r²SCAN+SOC gives Ba3MgAg2 (P4/mmm, #123) a mean density of states in a window of roughly ±0.4 eV centred on EF of 0.883 states/eV per atom.